At the r²SCAN level, Rh₄CuAl₅ (space group P4/mmm, tetragonal) (-2.4% (001) biaxial strain) shows an energy relative to the unstrained structure of 16.87 meV per atom and an avg. in-plane stress (+ = tension) of -8.486 GPa.
According to HSE, Bi₈Se₃ (space group R3̄m, rhombohedral) has a calculated band-gap energy of 0.00 eV.
At the optB88-vdW+U level, C₁₄H₂₂CuN₄ (space group P1̄, triclinic) (at 0.5 GPa) (remark: doubtful) shows an electron effective mass m* of 4.86 m0.
According to HSE03+SOC, Pb₇S₅Se₂ (space group C2/m, monoclinic) (+1.5% (001) biaxial strain) (remark: doubtful: the gap is so narrow that the bands may be crossed or inverted) has a calculated band-gap energy of 0.11 eV.
At the PET-OMAD-S (machine-learned potential) level, Ga₂Al₄P₅As (space group P3m1, trigonal) (-1.5% (0001) biaxial strain) shows an average volume per atom of 20.3 A^3/atom.
At the PET-OMat-S (machine-learned potential) level, Li₂PbGeS₃Se (space group Cm, monoclinic) shows an average volume per atom of 22.2 A^3/atom.
At the GGA-PBEsol level, Pr2O2S (space group P-3m1) shows a DOS within ~0.2 eV of EF of 2.527 states/eV per atom, a spin polarization ratio near the Fermi energy of 100 % and a largest local magnetic moment (spin contribution) of 1.848 μB.
At the PET-OMat-S (machine-learned potential) level, Hf₂MnFe₃ (space group R3̄m, rhombohedral) shows an elastic stiffness c44 of 57.01 GPa, a Poisson's ratio from the Hill-averaged bulk and shear moduli of 0.289, a longitudinal sound speed in the polycrystalline material of 4.296 km s⁻¹, a polycrystalline shear wave velocity of 2.341 km s⁻¹ and a Debye temperature from elastic constants of 322.6 K.
According to r²SCAN, In₇GaSb₈ (space group P4̄m2, tetragonal) (+1.6% axial strain in the [110] direction) has a unit-cell parameter a of 4.627 Å, a lattice constant c of 25.89 Å, a ρ_calc of 5.536 g/cm³, an average distance from each atom to its closest neighbor of 2.816 Å, a shortest Ga nearest-neighbour distance of 2.725 Å and a longest center-to-vertex distance in the Ga coordination polyhedron of 2.725 Å.
According to GGA-PBEsol, Nb3W4Mo (space group P4/mmm) (-2% uniaxial strain along [110]) has a calculated band-gap energy of 0.00 eV.
At the mBEEF level, Zr₂CuGa₃ (space group R3̄m, rhombohedral) shows a DOS within ~0.2 eV of EF of 0.534 states/eV per atom.
According to CHGNet 0.3.0 (machine-learned potential), Sr4AgCu3 (space group Pmm2) (+1% uniaxial strain along [100], other dimensions held) has an energy relative to the unstrained structure of 0.310 meV per atom and an axial stress under uniaxial loading (tensile positive) of 0.323 GPa.
According to r²SCAN, Mg₄SiGe₃P₂As₆ (space group P1, triclinic) (+1.5% axial strain in the [001] direction) has a calculated min. direct gap of 1.501 eV.
According to r²SCAN, Ba₂La₂O₅ (space group P2₁/c, monoclinic) ((001)-plane biaxial strain: +1.5%, cell clamped out of plane) (remark: doubtful) has an electron effective mass m* of 0.76 m0.
At the GGA-PBEsol level, MgIr2CoC (space group P4/mmm) shows an elastic stiffness c13 of 130.0 GPa, an elastic stiffness c33 of 334.6 GPa, an elastic stiffness c44 of 99.75 GPa, a largest local magnetic moment (spin contribution) of 0.279 μB, a Poisson's ratio from the Hill-averaged bulk and shear moduli of 0.280 and a longitudinal sound speed in the polycrystalline material of 5.582 km s⁻¹.
At the GGA-PBEsol level, VNbCN (space group C2/m, monoclinic) (at 12 GPa) shows a calculated band-gap energy of 0.00 eV.